| formula | space group | case | functional | remark | result | experiment |
|---|---|---|---|---|---|---|
| HfPtS₂Te₂ | - | free-standing 2D crystal | DFT (PBE) | doubtful | CBM depth below vacuum 4.49 eV | - |
| ordered Al₀.₇₅In₀.₂₅ | Pm-3m | biaxial ε∥ = -0.75%, (111) plane | DFT (PBE) | - | min. optical phonon freq. at Γ (imag. as negative) 78.67 1/cm | - |
| copper(II) sulfide | F-43m | - | DFT (r2SCAN) | - | electronic density of states near the Fermi level (within about 0.2 eV) 0.781 states/eV per atom; mean Fermi velocity ⟨vF⟩ 5.155 10⁵ m/s | - |
| MgFeO3 | R-3 | - | BLYP | - | electronic density of states near the Fermi level (within about 0.2 eV) 0.597 states/eV per atom; near-EF spin polarization -100 %; largest atomic spin magnetic moment 1.605 Bohr magnetons | - |
| AuBi₄ | Ccce | - | revPBE | doubtful | electronic density of states near the Fermi level (within about 0.2 eV) 0.378 states/eV per atom | - |
| Ir₂CoAl₃ | C2/m | under uniaxial strain of -2.4% in the [010] direction | DFT (r2SCAN) | - | electronic density of states near the Fermi level (within about 0.4 eV) 0.221 states/eV per atom; near-EF spin polarization 40.88 %; largest atomic spin magnetic moment 0.693 Bohr magnetons | - |
| TiPtSi₂ | Pmmm | - | DFT (r2SCAN) | - | volume per atom 14.1 Å^3/atom | - |
| PbSn | F222 | - | DFT (LDA) | - | electronic density of states near the Fermi level (within about 0.2 eV) 0.525 states/eV per atom | - |
| barium oxide | P4/nmm | - | rev-vdW-DF2 | - | calculated Eg 3.03 eV | BaO (Fm-3m): band gap 4.2 eV (single crystal) |
| Ni₂AgSn | Fm-3m | - | DFT (PBE) | without LO-TO splitting | highest-frequency Γ mode without LO–TO splitting 194 1/cm | - |
| IrCoNi₂Si₄ | Pm | - | MACE-MPA-0 (machine-learned potential) | - | E_f -0.56 eV/atom | - |
| Fe₂CoNi | Fm-3m | P = 6 GPa | DFT (PBE) | - | electronic density of states near the Fermi level (within about 0.2 eV) 1.420 states/eV per atom; near-EF spin polarization -79.86 %; largest atomic spin magnetic moment 2.754 Bohr magnetons | - |
| NaLi₂Bi₃S₆ | C2/m | (010)-plane biaxial strain: +3%, cell clamped out of plane | DFT (r2SCAN) | - | strain energy Es 11.98 meV per atom; average in-plane stress (tensile positive) 2.648 GPa | - |
| Ga5AlN6 | P3m1 | -1.2% biaxial strain in the (0001) plane | DFT (PBEsol) | - | εzz (z normal to the (0001) plane) 0.587 % | - |
| ordered Sn₀.₅Ge₀.₅O₂ | P2₁2₁2 | - | rigid-ion Morse (force field) | - | volume per atom 10.6 Å^3/atom | - |
| Be2NbScSi2 | P-3m1 | at 4 GPa | DFT (PBE) | - | electronic density of states near the Fermi level (within about 0.2 eV) 0.180 states/eV per atom | - |
| ordered Sc₀.₅In₀.₅N | C2/m | biaxial ε∥ = -0.75%, (001) plane | DFT (r2SCAN) | - | average electron effective mass 0.47 m0 | - |
| WRuAgAl | F-43m | - | PET-OMAD-S (machine-learned potential) | - | min. optical phonon freq. at Γ (imag. as negative) 102.7 1/cm | - |
| Sc₅YN₆ | P2/m | - | RPBE | doubtful: so small a gap may close between the k-points | calculated Eg 0.08 eV | - |
| monoclinic zirconia | - | - | DFT (PBE) | - | energy relative to the Pca21 phase -25.17 meV per atom | - |
| niobium phosphide | I4₁md | - | revPBE | - | min. optical phonon freq. at Γ (imag. as negative) 178.3 1/cm | - |
| BaSrW2O8 | I-4 | +2.25% biaxial strain in the (001) plane | WC | - | calculated minimum direct band gap 4.460 eV | - |
| K2Hg3Pb2S8 | C2 | - | PET-OMat-S (machine-learned potential) | - | E_f -0.38 eV/atom | - |
| ordered Sr₀.₅Ba₀.₅TiO₃ | P4/mmm | biaxial ε∥ = +2%, (001) plane | rigid-ion Morse (force field) | - | volume per atom 12.7 Å^3/atom | - |
| TiW | Cmmm | +3.6% [010]/[100] shear strain | DFT (PBE) | - | electronic density of states near the Fermi level (within about 0.2 eV) 1.407 states/eV per atom; mean Fermi velocity ⟨vF⟩ 3.961 10⁵ m/s; strain energy Es 5.140 meV per atom; σ_shear 2.776 GPa | - |
| RbH₈ScN₄ | P4/n | - | DFT (PBE) | - | calculated minimum direct band gap 3.201 eV | - |
| rock-salt lanthanum monotelluride | - | - | PW91+SOC | - | electronic density of states near the Fermi level (within about 0.2 eV) 0.743 states/eV per atom; mean Fermi velocity ⟨vF⟩ 5.926 10⁵ m/s | - |
| HgGaSeTe | P4/mmm | - | PET-OMAD-S (machine-learned potential) | - | modulus of rigidity (Hill average) 23.43 GPa; VRH Young's modulus 62.84 GPa; second-order elastic constant C11 93.16 GPa; second-order elastic constant C12 62.27 GPa; second-order elastic constant C13 40.68 GPa; second-order elastic constant C33 118.9 GPa | - |
| CoNi₂Al₃ | P2/m | - | EAM (force field) | - | volume per atom 11.5 Å^3/atom | - |
| Al4P2AsSb | Pmm2 | at 1.5 GPa | DFT (PBE) | - | reciprocal of the direction-averaged inverse hole effective mass 0.365 m0 | - |
| ordered PbS₀.₅Se₀.₅ | R-3m | biaxial ε∥ = +1%, (0001) plane | DFT (PBEsol) | without LO-TO splitting | highest-frequency Γ mode without LO–TO splitting 186 1/cm | - |
| ordered In₀.₅Ga₀.₅N | P3m1 | (0001)-plane biaxial strain: +2%, cell clamped out of plane | GFN1-xTB (tight binding) | - | strain energy Es 6.980 meV per atom; average in-plane stress (tensile positive) 3.600 GPa | - |